{"formula": "CoTi", "sg": "Cmcm", "case": "(001) surface plane, 6.0 Å thick", "xc": "r2SCAN", "density of states within about 0.2 eV of the Fermi energy [states/eV per atom]": 0.876}
{"formula": "Co3Fe2Ni2", "sg": "Cm", "xc": "SevenNet-l3i5 (machine-learned potential)", "average volume per atom [Å³ per atom]": 11.2}
{"formula": "NiAu5In4", "sg": "C2/m", "case": "(110) surface, 11.8 Å film", "xc": "SG4", "density of states within about 0.2 eV of the Fermi energy [states/eV per atom]": 0.436}
{"formula": "double perovskite PtCoLa2O6", "xc": "optB88-vdW", "remark": "doubtful: it includes the strain energy of another functional's geometry", "ΔHf [eV per atom]": -2.41}
{"formula": "FeV3Hf2", "sg": "R-3m", "case": "neutral Hf-on-Fe antisite, 24 atoms per supercell", "xc": "optB88-vdW", "density of states within about 0.4 eV of the Fermi energy [states/eV per atom]": 1.106}
{"formula": "ordered In0.5Ga0.5Sn", "sg": "P4/mmm", "case": "Cd substituting for Ga, site fraction 1/8", "xc": "MS1", "remark": "doubtful: it includes the strain energy of another functional's geometry", "substitutional energy [eV]": 0.45}
{"formula": "Cd3S2Te", "sg": "P3m1", "case": "(11-20) surface plane, 6.4 Å thick", "xc": "PBEsol", "ionization potential [eV]": 5.62}
{"formula": "Zn5Pd4Hf", "sg": "P4/mmm", "case": "(101) surface plane, 12.1 Å thick", "xc": "WC", "calculated band-gap energy [eV]": 0.00}
{"formula": "MnPdTe2", "sg": "R3m", "xc": "PBEsol+SOC", "magnetization M [μ_B/atom]": 0.90}
{"formula": "Zr4NS", "sg": "I41md", "case": "(110) surface, 8.4 Å film", "xc": "LDA", "density of states within about 0.2 eV of the Fermi energy [states/eV per atom]": 0.975}
{"formula": "Pb2SrB3P3O15", "sg": "C2", "xc": "revTPSS", "remark": "doubtful: it includes the strain energy of another functional's geometry", "ΔE_mix vs. P3221 PbBPO5 and P3221 SrBPO5 [meV/atom]": -0.566}
{"formula": "SnHfGeSiO8", "sg": "Imm2", "xc": "LAK", "ΔHf [eV per atom]": -2.55}